{"formula": "Cr₃Al₄", "sg": "No. 139", "case": "-2.4% (001) biaxial strain", "xc": "DFT (PBEsol)", "mean density of states in a window of roughly ±0.2 eV centred on EF [states/eV per atom]": 0.476, "spin polarisation near the Fermi level [%]": -8.14, "maximum local spin moment [μ_B]": 1.836, "magnetocrystalline anisotropy per atom (positive favours an easy axis over an easy plane) [meV atom⁻¹]": 0.022, "Ku [MJ/m³]": 0.274, "μ_orb of the most magnetic element [μ_B]": 0.001}
{"formula": "Pb3CdSeTe3", "sg": "Cm", "case": "+3% biaxial strain in the (001) plane", "xc": "B3LYP", "calculated minimum direct energy gap [eV]": 1.838}
{"formula": "NbW₂Ge₂Si₄", "sg": "No. 42", "case": "-2.25% [010] uniaxial strain, lateral dimensions fixed", "xc": "HSE12+SOC", "calculated energy band gap [eV]": 0.00}
{"formula": "Pb₄Nb₂O₉", "sg": "No. 176", "xc": "r2SCAN meta-GGA", "remark": "doubtful", "electron effective mass m* [m_0]": 8.48}
{"formula": "C2H12N12O4", "sg": "C2/c", "case": "at 4 GPa", "xc": "r2SCAN+D3(BJ)", "calculated energy band gap [eV]": 2.18}
{"formula": "B20 chromium monosilicide", "case": "-3% uniaxial strain parallel to [110]", "xc": "BEEF-vdW", "mean density of states in a window of roughly ±0.2 eV centred on EF [states/eV per atom]": 1.084, "E_strain [meV atom⁻¹]": 11.66, "σ (uniaxial, tension positive) [GPa]": -10.19}
{"formula": "Pb₅GeO₈", "sg": "No. 2", "case": "-2% (001) biaxial strain", "xc": "r2SCAN+rVV10", "d_max from Pb to its first coordination shell [Å]": 2.573, "strain along the (001) plane normal [%]": 2.025}
{"formula": "Hf₄CN₂", "sg": "No. 2", "xc": "r2SCAN meta-GGA", "mean density of states in a window of roughly ±0.4 eV centred on EF [states/eV per atom]": 0.274}